Computed values

* hexagonal CuBaSb [P63/mmc]: r²SCAN mass density 6.11 g/cm3, ΔE vs. competing phases -19 meV per atom, E_coh per atom 3.67 eV atom⁻¹, N(EF) 0.05 per eV per atom
* double perovskite MoCrSr2O6 [Fm-3m]: r²SCAN mass density 5.83 g/cm3, ΔE vs. competing phases -13 meV per atom, E_coh per atom 5.75 eV atom⁻¹, N(EF) 0.21 per eV per atom
* tetragonal V2Ba3O7 [I4/mmm]: r²SCAN mass density 6.29 g/cm3, ΔE vs. competing phases 56 meV per atom, E_coh per atom 5.90 eV atom⁻¹
* tetragonal SnGaMg5 [P4/mmm]: r²SCAN mass density 3.34 g/cm3, ΔE vs. competing phases 47 meV per atom, E_coh per atom 2.23 eV atom⁻¹, N(EF) 0.26 per eV per atom
* double perovskite WCaSr2O6 [P21/c]: r2SCAN+rVV10 mass density 5.99 g/cm3, ΔE vs. competing phases -42 meV per atom, E_coh per atom 6.27 eV atom⁻¹
* K2MoF5 [Pnma]: r2SCAN+rVV10 mass density 3.53 g/cm3, ΔE vs. competing phases 14 meV per atom, E_coh per atom 4.43 eV atom⁻¹
* monoclinic RuPrBa2O6 [C2/m]: r2SCAN+rVV10 mass density 6.61 g/cm3, ΔE vs. competing phases -36 meV per atom
* CeCu2Si [Cmcm]: r²SCAN mass density 6.83 g/cm3, ΔE vs. competing phases 50 meV per atom, E_coh per atom 4.53 eV atom⁻¹, N(EF) 0.76 per eV per atom
* orthorhombic Bi2Ba3O [Pbam], NSP calculation: r²SCAN mass density 6.53 g/cm3, E_coh per atom 3.91 eV atom⁻¹
* cubic GaPd2Sc [Fm-3m]: r²SCAN mass density 8.55 g/cm3, ΔE vs. competing phases -12 meV per atom, E_coh per atom 4.64 eV atom⁻¹, N(EF) 0.47 per eV per atom
* tetragonal Ti15PbO32 [P-4m2]: r2SCANh mass density 4.29 g/cm3
* cubic Be2Au [Fd-3m]: r2SCAN+rVV10 mass density 10.94 g/cm3, ΔE vs. competing phases 7 meV per atom, E_coh per atom 3.98 eV atom⁻¹, N(EF) 0.12 per eV per atom
* zircon-type LuAsO4: r²SCAN mass density 6.91 g/cm3, ΔE vs. competing phases -207 meV per atom, E_coh per atom 5.67 eV atom⁻¹
* trigonal GaCo3Fe2 [P-3m1]: r²SCAN mass density 8.70 g/cm3, ΔE vs. competing phases -5 meV per atom, E_coh per atom 4.63 eV atom⁻¹, N(EF) 0.19 per eV per atom
* Ag3BiSe4 [P21/c]: r2SCAN+rVV10 mass density 7.32 g/cm3, ΔE vs. competing phases 50 meV per atom, E_coh per atom 3.01 eV atom⁻¹
* HfZr2Mn9 [P3m1]: r²SCAN mass density 7.42 g/cm3, ΔE vs. competing phases 36 meV per atom, E_coh per atom 4.00 eV atom⁻¹, N(EF) 0.71 per eV per atom
* tetragonal VTi15Pb16O48 [I4/mmm]: r2SCANh mass density 8.32 g/cm3, ΔE vs. competing phases 34 meV per atom
* monoclinic NbTlO4 [P2/c]: r²SCAN mass density 7.80 g/cm3, ΔE vs. competing phases -28 meV per atom, E_coh per atom 5.35 eV atom⁻¹
* B2 ScSb, NSP calculation: r²SCAN mass density 5.84 g/cm3, E_coh per atom 3.96 eV atom⁻¹, N(EF) 0.779 per eV per atom [experiment: ScSb (Fm-3m): cohesive energy = 774 kJ/mol, or 4.01 eV per atom (heats of formation)]
* MgO [Fm-3m]: r²SCAN mass density 3.63 g/cm3, ΔE vs. competing phases -1584 meV per atom, E_coh per atom 5.26 eV atom⁻¹ [experiment: density = 3.58 g/cm³ (magnesia), cohesive energy = 5.13 eV per atom (rocksalt)]
* cubic PbRu [P213]: r²SCAN mass density 13.59 g/cm3, ΔE vs. competing phases 490 meV per atom, E_coh per atom 4.07 eV atom⁻¹
* rhombohedral WMg3O6 [R-3]: r2SCAN+U mass density 5.37 g/cm3, ΔE vs. competing phases 34 meV per atom
* TiIn7Ga8Sb16 [I-42m]: r2SCAN+rVV10 mass density 5.57 g/cm3, ΔE vs. competing phases 63 meV per atom, E_coh per atom 3.05 eV atom⁻¹
* cubic AgMo26 [Im-3m], NSP calculation: r²SCAN mass density 10.20 g/cm3, E_coh per atom 5.45 eV atom⁻¹, N(EF) 0.616 per eV per atom